{"compound": "Cs4H4SeS3", "space_group": "#8", "method": "DFT (r2SCAN)", "remark": "doubtful: the cell and its end members may not have kept one structure", "energy of mixing from CsHS and CsHSe in the P21/m structure [meV/atom]": 1.729}